Crystal	System	Method	Remark	Result
fluorinated α-Al$_{2}$O$_{3}$ (0001) surface with an F coverage of 10.2 nm⁻²	reaction Al* + 3 F* + SiCl4(g) → Al vacancy + AlF2Cl(g) + SiFCl3(g) at a top Al atom (originally bonded to 3 F and 3 O), in a rebuilt form of the surface, 1.37 nm² cell	HSE06-D3(BJ)//r2SCAN+rVV10	r2SCAN+rVV10 missed its lab check on which materials etch; the surface has many rebuilt forms, and lower ones may exist	ΔE$_{overall}$ per atom removed 4.28 eV
an extra C atom in amorphous Ru72B28	in one cell, at the most stable site, with nearby atoms Ru 1.97, Ru 2.00, Ru 2.03, Ru 2.03, Ru 2.11 Å away	r²SCAN	a most stable site has a host atom moved to another place, and a lower one may have been missed; a learned potential made the glass	ω$_{min}$ of the three C vibrational modes in the frozen-host approximation 409 1/cm; C vibrational frequency (host atoms fixed, middle of three modes) 570 1/cm; highest of the three normal-mode frequencies of carbon in a rigid host 686 1/cm